Crystal & Functional & Shortest Ru-Al distance (adsorbate Ru, surface Al) [angstrom] & Minimum Ru(ads)-Ru(surf) bond distance [angstrom] & Shortest P-Ru distance (adsorbate P, surface Ru) [angstrom] & Largest Ru-P bond length inside the adsorbate [angstrom] & Largest F-P bond length inside the adsorbate [angstrom] \\
\hline
Ru(PF3)3 adsorbed on Al/Ru-terminated RuAl(110) & rev-vdW-DF2 & 2.55 & 2.58 & 2.17 & 2.96 & 1.62 \\